Crystal & Symmetry & Case & Method & Atomic volume [Å3/atom] \\
\hline
La6 O1 S1 Te4 & C2/m, No. 12 & at 2 GPa & DFT-r2SCAN & 29 \\